First-principles data

silanol-terminated SiO2 (α-cristobalite, (101) face) with 4.9 single ≡Si–OH sites per nm², C atom (in C3H7Cl2Si; bonded to 3 H and C) of the adsorbed product of the step O-H* + Si(nPr)Cl3 → O-Si(nPr)Cl2* + HCl, coverage 0.61 per nm² by r2SCAN+rVV10 (remark: the product may have lower forms) => bonded C–H distance 1.09 Å, bond distance R(C–C) 1.52 Å, z − z(top heavy atom of the adsorbate-free surface) 2.0 Å
aqueous cleavage of the Si-C bond of Si(OH)3-CH2NH2 (a cluster model of a low-k film, as made or after a plasma) by acid hydrolysis with H3O⁺, 3 further explicit waters, etchant at 1 mol/L, an alternative to the lowest path found, associative path by ωB97M-V/C-PCM//B3LYP-D4 (remark: this method missed its lab check) => Gibbs free energy of activation ΔG‡ at 25 °C for the greatest climb from the reactants or any previously reached minimum 167.4 kJ/mol
orthorhombic ZrSi2 (space group Cmcm, orthorhombic), 0.2 at.% excess Si by RPBE + dilute-defect thermodynamics (remark: the same calculation in r2SCAN missed its lab check on diffusion in compounds) => Ea^eff (V_Si, a axis, 300 °C), formation + migration 2.71 eV, effective activation energy for Si interstitial-mediated diffusion along the a axis at 300 °C (formation + migration) 3.10 eV
gas-phase reaction Al(N(CH3)2)2I → Al(N(CH3)2)2 + I by RPBE//PBE0-D3(BJ) (remark: not checked against measurements) => reaction enthalpy at 298 K 310.8 kJ/mol
hexagonal LaPt2B (space group P6222, hexagonal), r2SCAN structure by r2SCAN+SOC + Boltzmann transport with a constant mean free path (remark: not checked against measurements) => orbital contribution to the transverse MR ratio (3-axis avg., B·λ = 100 T·nm) 1.4 %, orbital contribution to the transverse MR ratio (3-axis avg., B·λ = 1000 T·nm) 46 %, orbital Δρ/ρ (B ∥ I, three-axis average, Bℓ = 100 T nm) 0.41 %, orbital Δρ/ρ (B ∥ I, three-axis average, Bℓ = 1000 T nm) 8.4 %
Hf(N(CH3)2)* dissociating to Hf* + N(CH3)2* on HfN(100) terminated by both Hf and N by RPBE//rev-vdW-DF2 (remark: the program warned about an electronic state) => activation energy from the adsorbed reactant 1.16 eV
cubic Mo (space group Im-3m, cubic), [01-1]-oriented step edge, as found on vicinal surfaces inclined toward (111), on the (211) face, unreconstructed, one layer high, from the vicinal (433) surface with terraces 6.3 Å wide by RPBE on rescaled PBEsol geometries (remark: such dipoles came out smaller than the few measured ones) => step dipole moment per repeat unit (positive when it reduces the work function) 0.116 D
C15 ZrMo2 (space group Fd-3m), r2SCAN structure by LAK + Boltzmann transport with a constant mean free path (remark: not checked against measurements) => orbital contribution to the transverse MR ratio (3-axis avg., B·λ = 100 T·nm) 0.51 %, orbital contribution to the transverse MR ratio (3-axis avg., B·λ = 1000 T·nm) 23 %, orbital Δρ/ρ (B ∥ I, three-axis average, Bℓ = 100 T nm) 0.12 %, orbital Δρ/ρ (B ∥ I, three-axis average, Bℓ = 1000 T nm) 4.3 %